First-principles data

[PBEsol] InAl3As2Sb2 (space group R3m) (remark: without LO-TO splitting): highest zone-center phonon frequency = 359 cm-1
[PBEsol] BaMgS2O8 (space group R-3), Te_S center, 1 out of 8: substitution energy = 4.1 eV
[DD-PBE0] Mg2AgAlTe4 (space group I-42m), Ti_Al center, 1 out of 5 (remark: doubtful): computed widest gap near the Fermi level = 2.052 eV
[r2SCAN] Nb6Zn7 (space group R-3m), Ga_Zn center (6-fold site), 1 out of 28: density of states within about 0.4 eV of the Fermi level = 0.574 states/eV per atom
[r2SCAN] TiPt9Pd2 (space group P4/mmm), In substituting for Pd, 1 in 4: density of states within about 0.4 eV of the Fermi level = 0.953 states/eV per atom
[r2SCAN] Co11Pb3Si2 (space group P4/mmm) (remark: doubtful): orbital moment of the most magnetic element = 0.048 μB
[r2SCAN+D3(BJ)] PtPd3Se8 (space group C2/m), atomically thin sheet, 1 layer thick: ionization energy = 5.7 eV
[r2SCAN] ScHf2ZrN4 (space group P2/m), v_Hf (q = 0) center (site 1 of 2), 32-atom supercell, elemental reference states: formation energy = 2.8 eV
[SevenNet-0 (machine-learned potential)] NaAuO2 (space group Cmcm): formation energy = -0.8 eV/atom
[r2SCAN+D3(BJ)-ATM+SOC] ZrSe5 (space group Cmcm): formation energy = -0.8 eV/atom
[PET-MAD-S 1.6 (machine-learned potential)] Ca2Pd6Sb (space group C2/m), (100) facet, 14.2-Å-thick slab: surface energy = 1.2 J/m2
[r2SCAN] Hf6CoP2 (space group P31m), Nb_Hf center (14-fold site), 1 out of 18: lattice constant a = 7.266 Å, lattice constant c = 3.485 Å, mean distance from the doped site to its 2 nearest neighbours = 2.475 Å, change in volume per atom = -0.716 %
[r2SCAN] orthorhombic Cu2GeSe3 (space group Imm2), Cl substituting for Se (next to 3 Cu and 1 Ge), 1 in 15: lattice constant a = 3.918 Å, lattice constant b = 11.86 Å, lattice constant c = 5.606 Å, mean distance from the doped site to its 4 nearest neighbours = 2.505 Å, change in volume per atom = 0.564 %
[HSE06] Zn3Cd5S8 (space group Pm): formation energy = -0.8 eV/atom
[HSE06] CdHgZn2Te4 (space group P-4m2), Se substituting for Te (next to 2 Hg and 2 Zn), 25% Se: lattice constant a = 4.414 Å, lattice constant c = 12.53 Å, mean distance from the doped site to its 4 nearest neighbours = 2.620 Å, change in volume per atom = -4.807 %
[PBEsol] Ga4N2PAs (space group Cm): volume = 16 Å³/atom
[HSE06] CaAgGa4 (space group C2/m): density of states within about 0.4 eV of the Fermi level = 0.290 states/eV per atom
[HSE12] TaCo4Al3 (space group I4/mmm): density of states within about 0.4 eV of the Fermi level = 0.285 states/eV per atom, spin polarisation near the Fermi level = -34.67 %, largest spin moment on one atom = 1.132 μB
[PET-OMat-S (machine-learned potential)] PtPd2Ag6 (space group C2/m): formation energy = 0.0 eV/atom
[r2SCAN+SOC] YScGa (space group Pnma), (001) facet, 8.2-Å-thick slab: work function = 2.8 eV
[LDA] Nb2VMo (space group F-43m): density of states within about 0.4 eV of the Fermi level = 1.226 states/eV per atom
[LDA] SnSSe (space group C2/c), atomically thin sheet, 3L: hole mass (harmonic mean over directions) = 0.444 m_e
[HSE06] Cu2HgGeSe2Te2 (space group Fmm2), Se_Ge (q = 0) center, 32-atom supercell, elemental reference states (remark: doubtful: it includes the strain energy of another functional's geometry): formation energy = 2.2 eV
[HSE06] Ti4CoCu3 (space group P4mm), Mo_Ti center (site 1 of 3), 1 out of 16: density of states within about 0.4 eV of the Fermi level = 0.496 states/eV per atom